formula	space group	case	functional	remark	result
h-BN	P6$_3$/mmc	H$_{\mathrm{i}}$–Vac$_{\mathrm{N}}$ pair, at the measured lattice, charge -1, C1 but nearly Cs symmetry, atom: the defect's H, with 1 B as neighbours	r2SCAN	-	Einstein frequency along the stiffest axis (all other atoms fixed) 2662 cm⁻¹; Einstein wavenumber along the intermediate principal axis (all other atoms fixed) 1062 cm⁻¹; Einstein-oscillator wavenumber ν̃_E for one atom vibrating along its axis of smallest force constant in an otherwise rigid lattice 911 cm⁻¹
wurtzite AlN	P63mc	Si on N's site, charge 0, spin 1/2, about C1 symmetry, nucleus: Al with 3 N at 1.87 to 1.88 Å and 1 Si at 2.22 Å, 2.22 Å from the atom with the most spin	DD-PBE0 on HSE06 geometries	-	²⁷Al quadrupolar coupling constant -2.30 MHz; net spin within the atom's Voronoi cell 0.011 electrons
elementary step AlH$_2$Cl* + * → AlHCl* + H* on Ir(111)	-	-	r2SCAN+rVV10//rev-vdW-DF2	the same calculation in rev-vdW-DF2 missed its lab check	TS energy vs. gas-phase reactant -4.59 eV
t-HfO$_2$:Mg (P42/nmc) with 3.12% Mg on the cation sublattice and 1.56% charge-compensating V_O on the O sublattice	-	Hf$_{31}$MgO$_{63}$ SQS supercell, one configuration, matched to the polar phase's (111) plane at 0% biaxial strain, own lowest-energy orientation	r2SCAN+rVV10	the tetragonal cell is distorted, and is tetragonal only on average	effective coordination number (ECN) of Mg 5.0; average bond length of Mg 2.063 angstrom; effective coordination number (ECN) of Hf 6.6; average bond length of Hf 2.130 angstrom; effective coordination number (ECN) of O 3.4; average bond length of O 2.131 angstrom
amorphous HfO$_2$ film surface with an areal OH density of 6.7/nm²	-	(cyclopentadienyl)tris(dimethylamido)hafnium adsorbed on a full inhibitor layer of butanethiol (bound by BuSH + OH* → C4H9S* + H2O; 3.3 per nm²), less one molecule per cell,, 1.19 nm² surface unit cell	transition-state theory on ωB97M-V//r2SCAN+rVV10	not checked against measurements; one patch of a glass that a learned potential made; with estimated vibrations	Arrhenius parameter E$_a$ of molecular desorption at 250 °C 0.79 eV; base-10 logarithm of the rate constant for desorption of the intact molecule in s⁻¹ at 150 °C 9.7; base-10 logarithm of the rate constant for desorption of the intact molecule in s⁻¹ at 250 °C 11.5; base-10 logarithm of the rate constant for desorption of the intact molecule in s⁻¹ at 350 °C 12.7
gaseous GeMe3(NH2)	-	name: aminotrimethylgermane	binary-encounter-Bethe (BEB) theory on Hartree-Fock orbitals with an ωB97M-V threshold	not checked against measurements	k$_{ion}$ (Maxwellian electrons, k$_{BT}$ = 2 eV) 3.4e-16 m³/s; k$_{ion}$ (Maxwellian electrons, k$_{BT}$ = 3 eV) 2.8e-15 m³/s; k$_{ion}$ (Maxwellian electrons, k$_{BT}$ = 5 eV) 1.9e-14 m³/s; k$_{ion}$ (Maxwellian electrons, k$_{BT}$ = 10 eV) 1e-13 m³/s
clean Si(001)-2×1, with its top layer of P	-	neutral Sn atom on Si's site, 2.36 nm² cell	r2SCAN+rVV10	includes a rearrangement of the surface	change in the cell's outward dipole (with Sn in the third atomic layer (under a dimer row), from the slab with Sn in the ninth atomic layer) 0.00 e Å
Ru	P63/mmc	Br migration by the interstitial mechanism, in the fastest direction, within the (001) plane, under 1 bar each of HBr and H2, as if the solution stayed dilute and no compound formed	PBEsol + harmonic transition-state theory on rescaled r2SCAN geometries and vibrations	not checked against measurements; the small cell strains the interstitial, raising its energy; the small cell strains the saddle, raising its energy	log10 permeability in atoms/(m·s) at 100 °C -125.7; log10 permeability in atoms/(m·s) at 400 °C -62.2; log10 permeability in atoms/(m·s) at 800 °C -32.7